We ran DFT-r2SCAN on cubic Mg$_3$TiPt$_2$ [Fd$\bar{3}$m] and found that its ε$_1$ at 633 nm is -2.3 and its imaginary part of the dielectric constant at a wavelength of 633 nm is 27.
We ran DFT-r2SCAN on Ni5Pt6In [P2/m] and found that its 5p orbital population per In atom (occupied states) is 2.4 and its band center ε_5p − E$_F$ of occupied In states is -4.67 eV.